At the HSE06 on r2SCAN geometries level, an O atom (neighbours Ga at 1.81 Å (which has 3 O), Zn at 1.89 Å (4 O), Zn at 1.97 Å (5 O); 2.59 Å from the defect) at an O vacancy (charge +1; the missing O was bonded to 1 In, 1 Ga and 1 Zn; nearest metals Ga at 1.9 Å, In at 2.1 Å, Zn at 2.7 Å, Zn at 2.8 Å and Zn at 3.4 Å) in low-density a-InGaZnO4 (ρ = 5.53 g/cm³) (remark: a learned potential made the glass; it may ionize in a larger cell; this form is never the stable one in HSE06) shows a s-orbital spin population in the atom's PAW sphere of 0.008 electrons and a n_p↑ − n_p↓ within the atomic PAW sphere of 0.049 electrons.

According to hybrid DFT (HSE06), an O atom (bonded to 2 Zr at 1.93 to 1.94 Å with an angle of 157°; 1.2 Å into the amorphous ZrO2 from the interface) in a stack of amorphous ZrO2 on amorphous SiO2 (remark: one small model of the interface) has a net charge on O from ground-state IAO population analysis of -0.73 e.

According to hybrid DFT (HSE06), the in-layer Ti interstitial in free-standing InSe monolayer (remark: such values missed their lab check) has a double donor level (+2/+1) above E_v of 0.35 eV, a double donor level (+2/+1) below E_c of 1.92 eV and a Fermi-level position of the +2/+1 charge-state transition, with the vacuum level as zero of -6.08 eV.

According to r2SCAN ΔSCF on r2SCAN+rVV10 geometries, an I atom (bonded to Hf, and to Al and 2 Ru of the surface; one of 2 alike) of intact adsorbed HfI4 on clean (110)-oriented RuAl surface (adsorbed at an areal density of 1.00/nm²) (remark: its lab check passed, but had no case like this; partly dissociated, with a bond stretched by over 18%) has an I 3d5/2 core-level binding energy (CLBE, Fermi-level reference, aligned to one measured peak) of 619.87 eV.

According to PBEsol + Boltzmann transport, fcc Cu(111) with one adsorbed Ta atom per cell (89 Å² surface cell) (remark: the same calculation in r2SCAN missed its lab check; a lower electronic state was found but not used) has a 1 - p (0 for a specular surface) of 0.719, a (ρ − ρ_bulk)·d per surface of a thick film of 8.31 μΩ cm nm, a diffuse surface scattering cross section per defect of 45.9 Å² and an excess ρ·t over the clean surface for a normalized defect density of 1 nm⁻² of 5.30 μΩ cm nm.

According to HISS, an interstitial O2 molecule in amorphous In-Zn oxide (In:Zn = 1:5) (remark: a learned potential made the glass; not checked against measurements, and a related check on crystals missed; the sites that gave a value needn't be typical) has a SD of ε(0/-2) over sites next to voids of 0.32 eV and a SD of ε(0/-1) over sites next to voids of 0.37 eV.

According to r2SCAN+rVV10//rev-vdW-DF2, AlH2(N(CH3)2) on the (110) surface of molybdenum (remark: the same calculation in rev-vdW-DF2 missed its lab check) has an adsorption energy E_ads (negative = bound) of -3.58 eV and a ΔE_form (ref. Al(s), CH4(g), NH3(g), H2(g)) of -0.83 eV.

At the rev-vdW-DF2//r2SCAN+rVV10 level, the reaction Al* + 3 F* + HCl(g) → Al vacancy + AlF2Cl(g) + HF(g) at a top Al atom (originally bonded to 5 F) on AlF3 in the amorphous phase (1.39 nm² surface cell) (remark: r2SCAN+rVV10 missed its lab check on which materials etch; one site of one small amorphous model) shows an overall energy of reaction per atom etched of 3.92 eV.

According to PBE0-D3(BJ)//ωB97X-D3(BJ), the gas-phase reaction e + MoF3 → MoF2 + F⁺ + 2e (remark: not checked against measurements) has a thermochemical reaction threshold ΔE(0 K) of 22.76 eV.

At the harmonic transition-state theory on RPBE//rev-vdW-DF2 level, the reaction CH3C(CH2)(O)C(CH)CH2* + O* → CH3C(CH)(O)C(CH)CH2* + OH* on the Ru(10-11) surface shows a log10 of the forward rate coefficient in s⁻¹ per surface site at 200 °C, for unit coverages of the reactants of -2.7, a log10 of the forward rate coefficient in s⁻¹ per surface site at 300 °C, for unit coverages of the reactants of 0.1, a log10 of the forward rate coefficient in s⁻¹ per surface site at 400 °C, for unit coverages of the reactants of 2.0 and a common logarithm of the rate constant of the back reaction in s⁻¹ per site, at 300 °C and unit coverages of 6.0.

According to r2SCAN ΔSCF on r2SCAN+rVV10 geometries, a C atom (in C7H11HfN; bonded to H, 2 C and Hf; one of 5 alike) of the adsorbed product of the step O-H* + O-Hf(C5H5)(NMe2)2* → (O)2Hf(C5H5)(NMe2)* + HNMe2 (earlier: HfCp(NMe2)3 binds at O-H and loses NMe2 as HNMe2) on hydroxylated m-HfO2(-111) with terminal and bridging OH coverages of 2.3 and 2.3 nm⁻² (adsorbed at an areal density of 0.76/nm²) (remark: its lab check passed, but had no case like this; the product may have lower forms) has a BE(C 1s) relative to E_vac of the surface prior to adsorption (single-line experimental calibration) of 289.49 eV.

According to ωB97M-V//PBE0-D3(BJ), the gas-phase reaction PH2(NMe2) → PH + HNMe2 (remark: not checked against measurements) has a ΔrH(298 K) of 218.1 kJ mol⁻¹, a ΔG_r at 298 K and 1 bar of 174 kJ mol⁻¹, a ΔG_r at 500 K and 1 bar of 145 kJ mol⁻¹ and a ΔG_r at 700 K and 1 bar of 116 kJ mol⁻¹.

At the r2SCAN+rVV10 level, a 5-atom W cluster on TiN(111), with a full layer of NH in the places of the next N (remark: an idealized termination; this method missed its lab check; reactions weren't searched for, so a lower one may exist) shows a ΔE (surface-bond-breaking vs lowest-energy intact configuration) of -2.35 eV.

At the r2SCAN+rVV10//PBE0-D3(BJ) level, the gas-phase reaction Zr(CH3O)(MeCp)2(CH3) → Zr(HCHO)(MeCp)2 + CH4 (remark: the same calculation in ωB97M-V missed its lab check on main-group barriers) shows a ΔH‡ at 298 K for one step of 121.0 kJ mol⁻¹.

At the r2SCAN+rVV10 level, an SnS-type monolayer of GeSe (at +2% strain along the zigzag axis with the other axis held, in a form with the cell's two metals shifted opposite ways, on the polar form's lattice) (remark: not checked against measurements) shows an energy referenced to the polar state of 210.16 meV per 4-atom cell.

According to r2SCAN+rVV10, wurtzite-structure Ga0.75Sc0.25N with 2.08% of its cation sites occupied by Y (no applied stress, one SQS realization with cell contents Ga35Sc12YN48) has a Bader charge of Ga (average) of 1.65 e, a Bader charge of Sc (average) of 1.89 e, a Bader charge of Y (average) of 1.97 e and a Bader charge of N (average) of -1.71 e.

According to rev-vdW-DF2, the SiHF3(a) → SiF3(a) + H(a) step on the C49-TiSi2(021) slab terminated by Si (bulk cell with a < c < b) (remark: the saddle is mainly another motion than the bond's breaking) has a TS Si···H distance (bond cleavage) of 1.51 Å, an imaginary frequency of the transition state (magnitude, rigid slab) of 35 cm-1, a transition-state net Bader charge of the adsorbate of -0.17 e and an E_ZPE(TS) − E_ZPE(IS) of -0.02 eV.

At the LAK on r2SCAN geometries level, an In atom (bonded to 5 O; 2.09 Å from the defect) at an O vacancy (charge +2; the missing O was bonded to 4 In; nearest metals In at 2.1 Å, In at 2.3 Å, In at 2.7 Å, In at 2.9 Å and In at 3.2 Å) in non-crystalline In–Ga–Zn oxide with [In]:[Ga]:[Zn] = 10:1:1 (remark: such values missed their lab check, which had only other elements; a learned potential made the glass) shows an indium-115 quadrupolar coupling C_Q of 292 MHz.

At the scalar-relativistic ωB97M-V level, an isolated pair of neutral Na and S atoms (lowest electronic state found, spin-unrestricted) (remark: unlike r2SCAN's) shows a net unpaired electron count at an internuclear distance of 0.15 Å of 1 and a net unpaired electron count at an internuclear distance of 0.25 Å of 1.

At the r2SCAN+rVV10 level, an isolated slab of 6 cation layers cleaved from bulk rutile TiO2 (P42/mnm) along the (100) plane (2×2 lateral supercell (A = 54 Å²), top and bottom surfaces each carrying 5 H2O) (remark: not checked against measurements) shows a surface stress along the 5.90 Å cell edge (tensile positive) of 1.37 N/m, a surface stress ⊥ 5.90 Å cell edge (+ tensile, − compressive) of -0.93 N/m and an absolute in-plane shear surface stress parallel to the 5.90 Å cell edge of 0.00 N/m.

At the r2SCAN+rVV10//rev-vdW-DF2 level, the decomposition AlHCl* → AlH* + Cl* over Al-terminated γ-TiAl(110) (remark: this method puts whole depositions too far uphill; the slab's lower magnetic state isn't used) shows an energy change of the surface reaction, each species adsorbed on its own of 0.25 eV.

At the PBE0-D3(BJ)//ωB97X-D3(BJ) level, the gas-phase dissociative electron attachment e⁻ + Mg(OH)(OMe) → Mg(OMe)⁻ + OH (remark: not checked against measurements) shows a thermochemical reaction threshold ΔE(0 K) of 3.21 eV.

According to PBE0-D3(BJ)//ωB97X-D3(BJ), the gas-phase dissociative ionization e⁻ + GeHBr2 → GeHBr + Br⁺ + 2 e⁻ (remark: not checked against measurements) has a thermochemical reaction threshold ΔE(0 K) of 13.91 eV.

At the ωB97M-V//ωB97X-D3(BJ) level, the gas-phase dissociative electron attachment e⁻ + MoO2(Me-amd)2 → MoO(Me-amd)2⁻ + O (Me-amd: N,N'-dimethylacetamidinato) (remark: not checked against measurements) shows a thermochemical reaction threshold ΔE(0 K) of 5.46 eV.